Computed values

r2SCAN+rVV10 run on cubic SnCr₃ (Pm-3n) finished: atomic volume = 13.3 Å³ per atom
GGA-PBEsol run on NbAl8 (I4/mmm) finished: atomic volume = 16.1 Å³ per atom
r²SCAN run on monoclinic Mo₂NiSi₂ (C2/m), +2% strain applied along the [001] axis finished: atomic volume = 13.3 Å³ per atom
GGA-PBEsol run on cubic Ir₂Ta (Fd-3m) finished: atomic volume = 15.7 Å³ per atom
GGA-PBEsol run on AgNi4Sn (F-43m) finished: atomic volume = 12.9 Å³ per atom
GGA-PBEsol run on tetragonal AuCoBa₂N (P4/mmm), under biaxial strain of +1% in the (001) plane finished: atomic volume = 22.8 Å³ per atom
r²SCAN run on tetragonal BiLu₂O₂ (I4/mmm), at p = 16 GPa finished: atomic volume = 16.5 Å³ per atom
GGA-PBEsol run on Zn2SbPO6 (Cmcm) finished: atomic volume = 12.2 Å³ per atom
HSE run on orthorhombic Ba₄SbTe₂I (F222) finished: atomic volume = 44.2 Å³ per atom
rev-vdW-DF2 run on monoclinic BiSeCl (P2₁/m) finished: atomic volume = 29.9 Å³ per atom
r²SCAN run on rhombohedral Hg₂CdS₂Se (R3m) finished: atomic volume = 27.1 Å³ per atom
rVV10 run on C10H6Br2AgAt4N2 (P-1), at 1 GPa finished: atomic volume = 17.6 Å³ per atom
PET-OMat-S (machine-learned potential) run on tetragonal GaZnTi₂ (P4/mmm) finished: atomic volume = 15.6 Å³ per atom
PET-OMat-S (machine-learned potential) run on hexagonal Cr₅Ge₃C (P6₃/mcm), -3.6% strain applied along the [0001] axis finished: atomic volume = 11.8 Å³ per atom
PET-OMat-S (machine-learned potential) run on famatinite-type GaIn₃As₄, -1.5% strain applied along the [001] axis finished: atomic volume = 28.0 Å³ per atom
r2SCAN+D3(BJ) run on trigonal Al₃InP₃As (P3m1) finished: atomic volume = 22.1 Å³ per atom